Simulation summary

PET-MAD-S 1.6 (machine-learned potential) predicts that neutral V_Ru (site 2 of 3) in Ru3TiP2 (space group Pmc21) (24-atom supercell, referenced to the pure elements) has an E_form of 1.81 eV. SevenNet-0 (machine-learned potential) predicts that Sn_In in In3AgPdIrY3 (space group P3) (substituted fraction x = 1/9) has a substitutional energy of -0.34 eV. DFT-HSE06 predicts that Cl substituting for Te in Ge7S2Se4Te (space group R3m) (1 in 4) has a substitutional energy of 0.19 eV. DFT-r2SCAN gives the W2Ti2C3(110) surface (space group C2/m) (t_film = 8.7 Å) an avg. NN distance rNN of 2.056 angstrom, a slab thickness between the outermost nuclei of 7.693 angstrom and a shortest interatomic distance of 1.966 angstrom.